- FeYGe2O7 (C2/m, no. 12): r2SCAN+U V_zz at the Y nucleus -15.2 ×10²¹ V/m², EFG asymmetry (Y) 0.67, V_zz at the Fe nucleus -4.93 ×10²¹ V/m², EFG asymmetry (Fe) 0.45
- ordered In0.75Ga0.25Sb (P-43m, no. 215): r2SCAN+rVV10 band gap pressure coefficient 129 meV/GPa, calculated hydrostatic deformation potential of the gap (dE_g/dlnV) -6.07 eV, calculated hydrostatic deformation potential of the lowest direct gap (dE/d ln V) -6.07 eV, B 47.1 GPa
- Pt4BaB (Pnma, no. 62): DFT-r2SCAN Ba 5d partial density of states at the Fermi level per eV per Ba atom 0.12, Pt 5d partial density of states at the Fermi level per eV per Pt atom 0.21, B 2p partial density of states at the Fermi level per eV per B atom 0.18
- ZnMnCr2 (P4mm, no. 99): DFT-r2SCAN calculated band-gap energy 0.0 eV
- CrTaSi4 (C2/m, no. 12): DFT-r2SCAN avg. Bader charge (Ta) 0.89 e, avg. Bader charge (Cr) 0.44 e, avg. Bader charge (Si) -0.33 e
- NiBiIO6 (P-31c, no. 163): DFT-r2SCAN in-plane (ab) electron effective mass 0.99 m0, m_e* along c 0.79 m0
- NaB15 (I2_12_12_1, no. 24): DFT-r2SCAN electron effective mass m* 0.62 m0
- Pt9TaSc2 (P4/mmm, no. 123): DFT-r2SCAN Sc 3d partial density of states at the Fermi level per eV per Sc atom 0.041, Ta 5d partial density of states at the Fermi level per eV per Ta atom 0.097, Pt 5d partial density of states at the Fermi level per eV per Pt atom 0.38